| Formula | Case | Functional | Remark | Core-level Zn 2p3/2 binding-energy shift (relative to the substrate's own line) [eV] | Initial-state part of the Zn 2p3/2 shift (relative to the substrate's own line) [eV] | Final-state (screening) part of the Zn 2p3/2 shift (relative to the substrate's own line) [eV] |
|---|---|---|---|---|---|---|
| adsorbate-free wurtzite-type ZnO(10-10) | surface Zn atom (bonded to 3 O, and to O of the adsorbate; level with the adsorbate-free surface's top heavy atom) beside intact adsorbed MoO2Cl2, adsorbed at a surface density of 0.75 × 10¹⁴ per cm² | r2SCAN ΔSCF on r2SCAN+rVV10 geometries | its lab check passed, but had no case like this; partly dissociated, with a bond stretched by over 18%; at best metastable, as a reacted form is lower | 0.21 | 0.22 | -0.01 |